First-principles data

According to LDA, NiPt2 in Cmmm has a theoretical band gap of 0.0 eV.